Calculated properties

| Compound | Case | Theory | Remark | Result |
|---|---|---|---|---|
| slab of AlN(10-10) with one OH adsorbed at each top-layer Al site and one H at each top-layer N site | etch step *Al + *NH + HF(g) + HF(g) → *Al-F + *NH-H + HF(g) (HF splitting its H-F bond over Al and NH, with a second HF as the proton's relay), 0.93 nm² cell | r2SCAN+rVV10 | the surface is metastable, as it has a lower form | ZPE contribution to E_coads of both molecules before reaction 0.14 eV |
| α-cristobalite SiO2(101) with 4.9 Q3 silanols per nm² | etch step (*O)SiF3 + HF(g) + HF(g) → *OH + HF(g) + SiF4(g) (HF breaking the last Si-O back bond, with a second HF as the proton's relay; once the site has reacted with 2 HF), 1.63 nm² cell | r2SCAN+rVV10 | - | zero-point correction to the joint adsorption energy of both molecules before they react 0.17 eV; ZPVE correction to ΔE_rxn (separated products relative to separated reactants) 0.07 eV |